Calculated properties

r²SCAN predicts that the ISF lying in the (111) plane of cubic SiC (carborundum) in F-43m (with 10×10²⁰ free electrons per cm³) has an expansion normal to the fault of 0.017 Å.
r²SCAN predicts that the coherent twin boundary on (111) in BN in F-43m (a rotation twin, with 10×10²⁰ free electrons per cm³) has an expansion normal to the fault of 0.019 Å.
r²SCAN predicts that the I2 stacking fault on (0001) in hexagonal ZnO (zinc(II) oxide) in P6_3mc (with 2×10²⁰ free electrons per cm³) has an expansion normal to the fault of 0.025 Å.
r²SCAN predicts that the ISF lying in the (111) plane of cubic AlSb (aluminium antimonide) in F-43m (under 3% compressive strain along the plane's normal, counting the work against that constant stress) has an expansion normal to the fault of 0.046 Å and a step in an electron's potential energy across the fault (going towards the cation face) of 0.008 eV.